Simulation summary

r²SCAN on r²SCAN+rVV10 geometries gives an N atom (bonded to 2 C and Hf) of adsorbed HfCp(NMe2)3 (with a ligand detached from its metal) on bare AlN(10-10) surface (coverage 0.59 per nm²) (remark: partly dissociated, with a bond stretched by over 18%; at best metastable, as a reacted form is lower) an initial-state Bader charge of N (no core hole) of -1.28 e, a final-state Bader charge of N, including the core-hole charge of -1.20 e and a ΔN_Bader of the adsorbate (core-hole state minus ground state, overestimates charge transfer) of 0.26. r²SCAN on r²SCAN+rVV10 geometries gives an N atom (in a molecule with no bond to the surface; bonded to H and 2 Si; accepting an H bond from O, donating an H bond to O) of intact adsorbed SiMe3(NHSiMe3) on Si(100)(2×1) with 0.5 ML OH and 0.5 ML H paired on each dimer, with OH confined to one side of the row (coverage 0.85 per nm²) (remark: the surface is metastable, as it has a lower form) an initial-state Bader charge of N (no core hole) of -1.97 e, a final-state Bader charge of N, including the core-hole charge of -1.55 e and a ΔN_Bader of the adsorbate (core-hole state minus ground state, overestimates charge transfer) of 0.10. r2SCAN meta-GGA gives the carbon-carbon pair (C_B–C_N) in hexagonal boron nitride (at the measured lattice, charge 0) a net atomic charge from Bader analysis for one N atom 3.6 Å from the center of the defect of -2.22 e and a net atomic charge from Bader analysis for one B atom 3.6 Å from the center of the defect of 2.22 e. r²SCAN on r²SCAN+rVV10 geometries predicts that an N atom (in C9H24N3Zr; bonded to 2 C and Zr) of the adsorbed product of the step Zr(NEtMe)4 → Zr(NEtMe)3* + NEtMe* on bare TiN(100) surface (coverage 0.86 per nm²) (remark: the product may have lower forms; the hole is probably overscreened in this small cell) has a final-state Bader charge of N, including the core-hole charge of -1.20 e and a ΔN_Bader of the adsorbate (core-hole state minus ground state, overestimates charge transfer) of 0.75. r²SCAN on r²SCAN+rVV10 geometries gives an N atom (bonded to 2 C and Si) of intact adsorbed SiMe2(NMe2)2 on bare GaAs(110) surface (coverage 0.74 per nm²) an initial-state Bader charge of N (no core hole) of -1.59 e, a final-state Bader charge of N, including the core-hole charge of -1.34 e and a ΔN_Bader of the adsorbate (core-hole state minus ground state, overestimates charge transfer) of 0.12.